{"formula": "Cs2TiI4", "sg": "Fmmm", "xc": "r2SCAN+U+rVV10", "energy offset ΔE to the next same-spin valence band [eV]": 0.02}
{"formula": "β-LiFePO4", "xc": "r2SCAN+U", "energy offset ΔE to the next same-spin valence band [eV]": 1.17}
{"formula": "Ti4O7", "sg": "P1", "xc": "r2SCAN+U", "energy offset ΔE to the next same-spin valence band [eV]": 0.02}
{"formula": "NaAuPaTe3", "sg": "P21/m", "xc": "r2SCAN+rVV10", "energy offset ΔE to the next same-spin valence band [eV]": 0.00}
{"formula": "Co2 Cs1 O6 Pa1", "sg": "Cmcm, No. 63", "xc": "r2SCAN+U", "energy offset ΔE to the next same-spin valence band [eV]": 0.01}
{"formula": "As1 Na1 O5 V1", "sg": "P21/c, No. 14", "xc": "r2SCAN+U", "energy offset ΔE to the next same-spin valence band [eV]": 0.00}
{"formula": "Al1 In1 Ir1 O6", "sg": "P-31c, No. 163", "xc": "r2SCAN", "energy offset ΔE to the next same-spin valence band [eV]": 0.00}
{"formula": "Ba2 S6 Ta1 V1", "sg": "C2/m, No. 12", "xc": "r2SCAN", "energy offset ΔE to the next same-spin valence band [eV]": 0.04}
{"formula": "Ag3Cl4F", "sg": "Cc", "xc": "r2SCAN+rVV10", "energy offset ΔE to the next same-spin valence band [eV]": 0.00}
{"formula": "Ba1 Cr1 O6 Sb1", "sg": "P312, No. 149", "xc": "r2SCAN+U", "energy offset ΔE to the next same-spin valence band [eV]": 0.49}
{"formula": "F7 Na1 Pu2", "sg": "R-3m, No. 166", "xc": "r2SCAN", "energy offset ΔE to the next same-spin valence band [eV]": 0.00}
{"formula": "C12H17ClN3O6", "sg": "Fdd2, No. 43", "xc": "r2SCAN+rVV10", "energy offset ΔE to the next same-spin valence band [eV]": 1.47}